Calculated properties

| Compound | Space group | Theory | Average volume per atom [Å³/atom] |
|---|---|---|---|
| monoclinic Mn3FePt5Ni7 | P2 | DFT (PBEsol) | 12.4 |
| NbBiCl | P3m1 | rev-vdW-DF2 | 23.4 |